Within DFT (r2SCAN), wurtzite AlN co-doped with Zn (16.7% of cation sites) and Hf (16.7% of cation sites) ((0001) film, ε_xx = ε_yy = -3%, single SQS cell (Al32Zn8Hf8N48), lowest unconstrained switching pathway found, 48 f.u. switched) (remark: not checked against measurements) is found to have a ferroelectric switching barrier of 65.7 meV per formula unit. Within DFT (PBEsol), Pca2₁ ZrO2 with Mg on 3.12% and Mo on 3.12% of the cation sites (no applied stress, one quasirandom Zr30MgMoO64 supercell, single-domain homogeneous reversal by way of the T phase (P4_2/nmc)) (remark: not checked against measurements) is found to have a ferroelectric switching barrier of 29.0 meV per formula unit, an energy offset of the reversed-polarization state from the starting state, without dopant migration of -1.3 meV per formula unit and a half the switched polarization along c of 53.3 μC/cm2. wz-Zn0.67Mg0.33O with In and compensating vacancies on 12.5% and 6.25% of the cation lattice sites, respectively (zero external stress, single Zn23Mg16In6O48 SQS cell, concerted ferroelectric switching via layered hexagonal geometry) was studied in r²SCAN+rVV10 (remark: not checked against measurements), where its ferroelectric switching barrier equals 8.5 meV per formula unit, its energy offset of the reversed-polarization state from the starting state, without dopant migration equals 1.0 meV per formula unit and its half the switched polarization along c equals 52.6 μC/cm2. Within r²SCAN+rVV10, Pca2₁ ZrO2 with Sr on 6.25% and Mo on 6.25% of the cation sites (zero stress, one Zr28Sr2Mo2O64 SQS supercell, coherent switching, oxygen moving across the cation planes, Pbcm pathway) (remark: not checked against measurements) is found to have a ferroelectric switching barrier of 108.1 meV per formula unit, an energy offset of the reversed-polarization state from the starting state, without dopant migration of 3.6 meV per formula unit and a half the switched polarization along c of 68.8 μC/cm2. the polar Pca2₁ phase of Hf0.5Zr0.5O2 with 3.12 cat.% Zn and compensating vacancies on 1.56% of O sites ((001) thin film, in-plane biaxial strain +2%, one Zr16Hf15ZnO63 quasirandom supercell, homogeneous ferroelectric switching along the polar/spacer layer-exchange path) was studied in HSE06 on r²SCAN+rVV10 geometries (remark: not checked against measurements; the path passes a structure below both polar states; may be too low, as this method's own top may lie elsewhere), where its ferroelectric switching barrier equals 10.4 meV per formula unit. polar orthorhombic (Pca21) Hf0.5Zr0.5O2 with Ba on 6.25% of the cation sites and Nb on 12.5% of the cation sites (stress-free, one quasi-random Hf13Zr13Nb4Ba2O64 cell, uniform polarization reversal with oxygen crossing the cation planes, through Pbcm) was studied in HSE06 on r²SCAN+rVV10 geometries (remark: not checked against measurements), where its ferroelectric switching barrier equals 98.7 meV per formula unit. Within DFT-LDA, wurtzite AlN with Mg on 25% of the cation sites and Sn on 25% of the cation sites (stress-free, one quasi-random Al24Mg12Sn12N48 cell, lowest unconstrained path found for polarization reversal in 48 formula units) (remark: not checked against measurements) is found to have a ferroelectric switching barrier of 82.0 meV per formula unit. Pca2₁ Hf0.5Zr0.5O2 with Al on 6.25% and Ta on 6.25% of the cation sites ((001) thin film, in-plane biaxial strain -2%, one Hf14Zr14Al2Ta2O64 quasirandom supercell, homogeneous ferroelectric switching with the path passing through the tetragonal polymorph) was studied in r²SCAN+rVV10 (remark: not checked against measurements; the tetragonal structure is distorted), where its ferroelectric switching barrier equals 66.1 meV per formula unit, its energy offset of the reversed-polarization state from the starting state, without dopant migration equals 3.3 meV per formula unit and its half the switched polarization along c equals 56.8 μC/cm2. Within HSE06 on r²SCAN+rVV10 geometries, the polar Pca2₁ phase of Hf0.5Zr0.5O2 with 3.12 cat.% Be and compensating vacancies on 1.56% of O sites ((001) film with ε_xx = ε_yy = 0% in the film plane, one Zr16Hf15BeO63 SQS supercell, homogeneous reversal via space group Pbcm, O atoms traversing the cation planes) (remark: not checked against measurements) is found to have a ferroelectric switching barrier of 174.8 meV per formula unit. Within r²SCAN+rVV10, the polar Pca2₁ phase of Hf0.5Zr0.5O2 with 6.25 cat.% Mg and compensating vacancies on 3.12% of O sites ((111) film, ε_xx = ε_yy = -2%, single SQS cell (Hf15Zr15Mg2O62), lowest unconstrained switching pathway found, 32 f.u. switched) (remark: not checked against measurements) is found to have a ferroelectric switching barrier of 17.7 meV per formula unit. Within DFT (PBEsol), the polar Pca2₁ phase of ZrO2 with 6.25 cat.% Ca and compensating vacancies on 3.12% of O sites ((001) film with ε_xx = ε_yy = +2% in the film plane, one Zr30Ca2O62 SQS supercell, homogeneous reversal via space group Pbcm, O atoms traversing the cation planes) (remark: not checked against measurements; the polar phase is strongly distorted) is found to have a ferroelectric switching barrier of 148.6 meV per formula unit, an energy offset of the reversed-polarization state from the starting state, without dopant migration of 2.8 meV per formula unit and a half the switched polarization along c of 75.0 μC/cm2. Within DFT-LDA, w-GaN:Nd with Nd at 25% of cation sites (σ = 0, Ga36Nd12N48 SQS (one configuration), lowest path found for P reversal of 48 f.u., no constraint on the path) (remark: not checked against measurements; the saddle is unconfirmed) is found to have a ferroelectric switching barrier of 73.8 meV per formula unit. wurtzite-type Al0.75Sc0.25N containing 4.17 at.% substitutional arsenic on an anion basis (zero external stress, single Al36Sc12N46As2 SQS cell, concerted ferroelectric switching via layered hexagonal geometry) was studied in r²SCAN+rVV10 (remark: not checked against measurements), where its ferroelectric switching barrier equals 206.6 meV per formula unit, its energy offset of the reversed-polarization state from the starting state, without dopant migration equals 41.3 meV per formula unit and its half the switched polarization along c equals 111.7 μC/cm2. Within DFT (r2SCAN), wurtzite GaN co-doped with Ca (8.33% of cation sites) and Zr (8.33% of cation sites) ((0001)-oriented film at -2% epitaxial strain, biaxial, one Ga40Ca4Zr4N48 special quasirandom structure, uniform switching through the hexagonal layered (h-BN-type) phase) (remark: not checked against measurements) is found to have a ferroelectric switching barrier of 514.8 meV per formula unit, an energy offset of the reversed-polarization state from the starting state, without dopant migration of 14.4 meV per formula unit and a half the switched polarization along c of 131.4 μC/cm2. Within DFT (r2SCAN), w-ZnO:Cd with Cd at 8.33% of cation sites ((0001) film, ε_xx = ε_yy = -2%, single SQS cell (Zn44Cd4O48), lowest unconstrained switching pathway found, 48 f.u. switched) (remark: not checked against measurements) is found to have a ferroelectric switching barrier of 65.9 meV per formula unit. Within r²SCAN+rVV10, polar orthorhombic (Pca21) Hf0.5Zr0.5O2 with Y on 6.25% of the cation sites and Ta on 6.25% of the cation sites ((001) film at +2% biaxial strain, one quasi-random Hf14Zr14Y2Ta2O64 cell, uniform polarization reversal with the polar and spacer layers swapping roles) (remark: not checked against measurements; the path passes a structure below both polar states) is found to have a ferroelectric switching barrier of 12.3 meV per formula unit. Within DFT (PBEsol), wurtzite AlN co-doped with Mg (16.7% of cation sites) and Si (16.7% of cation sites) ((0001)-oriented film at +1% epitaxial strain, biaxial, one Al32Mg8Si8N48 special quasirandom structure, uniform switching through the hexagonal layered (h-BN-type) phase) (remark: not checked against measurements) is found to have a ferroelectric switching barrier of 327.4 meV per formula unit, an energy offset of the reversed-polarization state from the starting state, without dopant migration of 0.8 meV per formula unit and a half the switched polarization along c of 128.5 μC/cm2. Within DFT (r2SCAN), wurtzite GaN with Fe on 8.33% of the cation sites (stress-free, one quasi-random Ga44Fe4N48 cell, uniform polarization reversal through the layered hexagonal structure) (remark: not checked against measurements; an electronic state is unsure) is found to have a ferroelectric switching barrier of 455.6 meV per formula unit and an energy offset of the reversed-polarization state from the starting state, without dopant migration of 0.0 meV per formula unit. Within r²SCAN+rVV10, Pca2₁ HfO2 with Sc on 6.25% and P on 6.25% of the cation sites (σ = 0, Hf28Sc2P2O64 SQS (one configuration), lowest path found for P reversal of 32 f.u., no constraint on the path) (remark: not checked against measurements; the path passes a structure below both polar states; its saddle is one of uniform reversal) is found to have a ferroelectric switching barrier of 25.5 meV per formula unit. the polar Pca2₁ phase of ZrO2 with 6.25 cat.% In and compensating vacancies on 1.56% of O sites ((111) thin film, in-plane biaxial strain +2%, one Zr30In2O63 quasirandom supercell, homogeneous ferroelectric switching along the polar/spacer layer-exchange path) was studied in HSE06 on r²SCAN+rVV10 geometries (remark: not checked against measurements), where its ferroelectric switching barrier equals 23.4 meV per formula unit. Pca2₁ HfO2 with Si on 3.12% and Ce on 3.12% of the cation sites (no applied stress, one quasirandom Hf30SiCeO64 supercell, single-domain homogeneous reversal by way of the T phase (P4_2/nmc)) was studied in r²SCAN+rVV10 (remark: not checked against measurements; the tetragonal structure is distorted), where its ferroelectric switching barrier equals 38.9 meV per formula unit, its energy offset of the reversed-polarization state from the starting state, without dopant migration equals -8.6 meV per formula unit and its half the switched polarization along c equals 48.8 μC/cm2. w-AlN:Nd with Nd at 4.17% of cation sites (zero external stress, single Al46Nd2N48 SQS cell, concerted ferroelectric switching via layered hexagonal geometry) was studied in r²SCAN+rVV10 (remark: not checked against measurements), where its ferroelectric switching barrier equals 253.0 meV per formula unit, its energy offset of the reversed-polarization state from the starting state, without dopant migration equals 0.0 meV per formula unit and its half the switched polarization along c equals 131.7 μC/cm2. Within DFT (PBEsol), the polar Pca2₁ phase of Hf0.5Zr0.5O2 with 3.12 cat.% Sr and compensating vacancies on 1.56% of O sites ((111) film, ε_xx = ε_yy = -1%, single SQS cell (Zr16Hf15SrO63), lowest unconstrained switching pathway found, 32 f.u. switched) (remark: not checked against measurements) is found to have a ferroelectric switching barrier of 36.7 meV per formula unit. wurtzite AlN co-doped with Sr (12.5% of cation sites) and Si (12.5% of cation sites) (zero external stress, single Al36Sr6Si6N48 SQS cell, concerted ferroelectric switching via layered hexagonal geometry) was studied in DFT-LDA (remark: not checked against measurements), where its ferroelectric switching barrier equals 296.8 meV per formula unit, its energy offset of the reversed-polarization state from the starting state, without dopant migration equals -12.0 meV per formula unit and its half the switched polarization along c equals 129.4 μC/cm2. Within r²SCAN+rVV10, germanium-doped Hf0.75Zr0.25O2 in the polar Pca2_1 phase, Ge on 3.12% of cation sites (at zero stress, one Hf23Zr8GeO64 SQS realization, spatially uniform switching, roles of polar and spacer layers exchanged) (remark: not checked against measurements; another path to the same state is lower) is found to have a ferroelectric switching barrier of 71.3 meV per formula unit. wurtzite AlN co-doped with Ca (8.33% of cation sites) and Ti (8.33% of cation sites) ((0001)-oriented film at +2% epitaxial strain, biaxial, one Al40Ca4Ti4N48 special quasirandom structure, uniform switching through the hexagonal layered (h-BN-type) phase) was studied in DFT (r2SCAN) (remark: not checked against measurements), where its ferroelectric switching barrier equals 241.3 meV per formula unit, its energy offset of the reversed-polarization state from the starting state, without dopant migration equals 15.1 meV per formula unit and its half the switched polarization along c equals 116.8 μC/cm2. Within HSE06 on r²SCAN+rVV10 geometries, w-Al0.67Sc0.33N with 4.17% of the anion sites occupied by C and 4.17% by O (zero external stress, single Al32Sc16C2N44O2 SQS cell, concerted ferroelectric switching via layered hexagonal geometry) (remark: not checked against measurements) is found to have a ferroelectric switching barrier of 86.5 meV per formula unit. polar orthorhombic (Pca21) ZrO2 ((011) film at +2% biaxial strain, uniform polarization reversal with oxygen crossing the cation planes, through Pbcm) was studied in DFT-LDA (remark: not checked against measurements), where its ferroelectric switching barrier equals 132.3 meV per formula unit and its half the switched polarization along c equals 68.2 μC/cm2. wz-Al0.75Sc0.25N with Si and compensating vacancies on 6.25% and 2.08% of the cation lattice sites, respectively ((0001)-oriented film at +2% epitaxial strain, biaxial, one Al32Sc12Si3N48 special quasirandom structure, uniform switching through the hexagonal layered (h-BN-type) phase) was studied in r²SCAN+rVV10 (remark: not checked against measurements), where its ferroelectric switching barrier equals 171.2 meV per formula unit, its energy offset of the reversed-polarization state from the starting state, without dopant migration equals 0.5 meV per formula unit and its half the switched polarization along c equals 104.9 μC/cm2. the polar Pca2₁ phase of HfO2 with 12.5 cat.% Sc and compensating vacancies on 3.12% of O sites ((001) thin film, in-plane biaxial strain -2%, one Hf28Sc4O62 quasirandom supercell, homogeneous ferroelectric switching with the path passing through the tetragonal polymorph) was studied in DFT-LDA (remark: not checked against measurements; the tetragonal structure is distorted), where its ferroelectric switching barrier equals 46.3 meV per formula unit, its energy offset of the reversed-polarization state from the starting state, without dopant migration equals 24.4 meV per formula unit and its half the switched polarization along c equals 47.7 μC/cm2. Within HSE06 on r²SCAN+rVV10 geometries, the polar Pca2₁ phase of Hf0.5Zr0.5O2 with 3.12 cat.% Ba and compensating vacancies on 1.56% of O sites ((001) film with ε_xx = ε_yy = 0% in the film plane, one Zr16Hf15BaO63 SQS supercell, homogeneous reversal via space group Pbcm, O atoms traversing the cation planes) (remark: not checked against measurements) is found to have a ferroelectric switching barrier of 174.2 meV per formula unit. polar orthorhombic (Pca21) HfO2 with Y on 12.5% of the cation sites and compensating vacancies on 3.12% of the O sites, with the dopants filling adjacent cation planes in turn, normal to the polar phase's c axis (stress-free, Hf28Y4O62 cell, uniform polarization reversal with the polar and spacer layers swapping roles) was studied in DFT (r2SCAN) (remark: not checked against measurements; a more distorted form of the stress-free polar phase is lower), where its ferroelectric switching barrier equals 34.8 meV per formula unit, its energy offset of the reversed-polarization state from the starting state, without dopant migration equals 18.1 meV per formula unit and its half the switched polarization along c equals 41.6 μC/cm2.